Simulation summary

crystal & system & method & Cu–F bond length [Å] & r$_{min}$(Cu–O$_{water}$) [Å] & longest Cu–OH2 bond length [Å] \\
\hline
aqueous [CuF(H2O)5]⁺ & octahedral, doublet & B3LYP-D4/C-PCM with no outer waters & 1.868 & 2.019 & 2.341 \\